formula; symmetry; theory; result
Zr7NbPd16Ga8; Fm-3m; r2SCAN; "mass density 9.48 g/cm³; energy relative to competing phases 71 meV atom⁻¹; E_coh per atom 4.90 eV/atom; electronic DOS g(EF) 0.65 per eV per atom"
BaSbSe2F; P-1; r2SCAN+rVV10; "mass density 5.35 g/cm³; energy relative to competing phases -14 meV atom⁻¹; E_coh per atom 4.20 eV/atom"
Tb4PdZn3; P4/mmm; r2SCAN; "mass density 8.77 g/cm³; energy relative to competing phases 1 meV atom⁻¹; electronic DOS g(EF) 0.75 per eV per atom"
Ta2Mo; I4/mmm; r2SCAN; "mass density 14.81 g/cm³; energy relative to competing phases -2 meV atom⁻¹; E_coh per atom 7.34 eV/atom; electronic DOS g(EF) 0.92 per eV per atom"
ScZn2Ge; P4/mmm; r2SCAN; "mass density 6.32 g/cm³; energy relative to competing phases 37 meV atom⁻¹; E_coh per atom 3.15 eV/atom; electronic DOS g(EF) 0.26 per eV per atom"
ZrPtCu4; F-43m; r2SCAN; "mass density 11.16 g/cm³; energy relative to competing phases -31 meV atom⁻¹; E_coh per atom 4.92 eV/atom; electronic DOS g(EF) 0.24 per eV per atom"
Y15Ag16ScSe32; P1; HSE06; "mass density 5.86 g/cm³; energy relative to competing phases 9 meV atom⁻¹"
ZnSnSbP; Cc; r2SCAN; "mass density 5.24 g/cm³; energy relative to competing phases 27 meV atom⁻¹; E_coh per atom 2.83 eV/atom"